First-principles data

r²SCAN+rVV10 predicts that the (110) surface of ZnAl2GeSb4 [P-42m] has a γ_surf of 0.72 J m-2.
r2SCAN predicts that the (116) surface of Co2Rh [I4/mmm] has a γ_surf of 2.60 J m-2.